First-principles data

| crystal | symmetry | system | theory | remark | result | experiment |
|---|---|---|---|---|---|---|
| naldrettite (Pd2Sb) | - | - | r2SCAN+SOC | - | formation enthalpy -0.44 eV atom⁻¹ | - |
| Ag7Cd | Fmmm | - | hybrid DFT (HSE06) | - | average DOS within approximately ±0.2 eV of the Fermi level 0.239 states/eV per atom | - |
| AuPtRh2Mg4 | #166 | +1% biaxial strain in the (0001) plane | DFT (r2SCAN) | - | average volume per atom 15.5 Å³/atom | - |
| Pt2Cu3Au3 | P2/m | - | WC+SOC | - | average DOS within approximately ±0.2 eV of the Fermi level 0.422 states/eV per atom | - |
| RhCaCl6 | #148 | +1.12% shear strain between [0001] and [11-20] | DFT (r2SCAN) | - | average nearest-neighbor distance 2.378 angstrom; shortest Rh nearest-neighbour distance 2.323 angstrom; longest Rh bond length in the first coordination shell 2.325 angstrom | - |
| Ir2MnTa | #47 | +1.5% biaxial strain in the (001) plane | DFT (PBEsol) | not the ground state | average DOS within approximately ±0.4 eV of the Fermi level 0.843 states/eV per atom; highest spin moment of any atom 2.025 μB; E(ε) − E(0) 8.830 meV per atom; average in-plane stress (σxx + σyy)/2 (tensile > 0) 6.624 GPa | - |
| Ni3Pt | #139 | spins ferromagnetic | SCAN+rVV10 | - | net magnetization 0.71 μB per atom | Ni0.75Pt0.25 (alloy): saturation moment per atom 0.44 μB |
| Fe2CaSi2 | #139 | -2% uniaxial strain along [001] | PBEsol+SOC | - | average DOS within approximately ±0.2 eV of the Fermi level 0.902 states/eV per atom; highest spin moment of any atom 0.547 μB; maximum on-site orbital magnetic moment (absolute value) 0.015 μB | - |